First-principles data

| crystal | space group | case | functional | result |
|---|---|---|---|---|
| InSbTe3 | R3m, rhombohedral | +3% shear strain between [1-100] and [0001] | r2SCAN+D4 | E(ε) − E(0) 0.370 meV atom⁻¹; τ 0.121 GPa |
| CdI2-type hafnium diselenide | - | +1.6% uniaxial strain along [1-100], other dimensions held | rev-vdW-DF2 | E(ε) − E(0) 2.467 meV atom⁻¹; uniaxial tensile stress (negative in compression) 1.968 GPa |
| HgP2 | Pna21, orthorhombic | +1.5% uniaxial strain along [001] | optB88-vdW | E(ε) − E(0) 0.939 meV atom⁻¹; uniaxial tensile stress (negative in compression) 0.865 GPa |
| BrTeTl3 | C2/m, monoclinic | -1.5% biaxial strain in the (100) plane | DFT (PBEsol) | E(ε) − E(0) 1.025 meV atom⁻¹; mean biaxial stress (tension positive) -0.337 GPa |
| ordered PbS0.6Se0.4 | R-3m, rhombohedral | -4.5% uniaxial strain along [0001] | DFT-LDA | E(ε) − E(0) 8.369 meV atom⁻¹; uniaxial tensile stress (negative in compression) -2.116 GPa |
| β-beryllium oxide | - | +3% biaxial strain in the (110) plane | MACE-MPA-0 (machine-learned potential) | E(ε) − E(0) 16.92 meV atom⁻¹; mean biaxial stress (tension positive) 11.96 GPa |
| IrLiTe2 | P-3m1, trigonal | +4.5% shear strain between [11-20] and [1-100] | r2SCAN+SOC | E(ε) − E(0) 7.372 meV atom⁻¹; τ 2.370 GPa |
| magnesium boron nitride | P4/mmm, tetragonal | -3% biaxial strain in the (001) plane, other dimensions held | DFT (PBEsol) | E(ε) − E(0) 19.96 meV atom⁻¹; mean biaxial stress (tension positive) -10.66 GPa |
| spinel magnesium orthogermanate | - | +3% uniaxial strain along [001], other dimensions held | r2SCAN meta-GGA | E(ε) − E(0) 7.853 meV atom⁻¹; uniaxial tensile stress (negative in compression) 8.105 GPa |
| AlAs2B | P-4m2, tetragonal | +1% biaxial strain in the (001) plane | DFT (PBEsol) | E(ε) − E(0) 1.864 meV atom⁻¹; mean biaxial stress (tension positive) 1.647 GPa |
| magnesium germanium nitride | I-42d, tetragonal | -2.4% biaxial strain in the (110) plane | PET-OMat-S (machine-learned potential) | E(ε) − E(0) 11.94 meV atom⁻¹; mean biaxial stress (tension positive) -6.468 GPa |
| tantalum pentoxide | Cmmm, orthorhombic | +3.6% biaxial strain in the (100) plane, other dimensions held | r2SCAN meta-GGA | E(ε) − E(0) 61.79 meV atom⁻¹; mean biaxial stress (tension positive) 18.23 GPa |